Simulation summary

Q: What does rev-vdW-DF2 give for WMnS2Se2 [P3m1]?
A: The average volume per atom is 18 Å3/atom.

Task: estimate the RPBE result for Sr2AlBiO6 [Fm-3m].
Answer: theoretical lowest direct band-gap energy E_dir 0.152 eV